Si [Fd-3m], under a constant hydrostatic pressure of 4 GPa, in tension along [111], other stresses relaxed, stress and strain counted from the hydrostatic state; RPBE (remark: not checked against measurements); ideal tensile strength (first peak of the true stress) 22.8 GPa; engineering tensile strain at the peak stress 20 %
aluminium nitride [P63mc, no. 186], ordered alloy formed by replacing 1 out of every 2 Al atoms with Sc, wurtzite-type, uncharged AlScN2 cell in space group P3m1 with full (0001) monolayers of Sc, [0001] tensile loading with all other stresses relaxed to zero; r²SCAN (remark: not checked against measurements; earlier instabilities weren't tested); ideal tensile strength (first peak of the true stress) 30.7 GPa; engineering tensile strain at the peak stress 20 %; change in the ideal tensile strength from the pure host's -28.1 %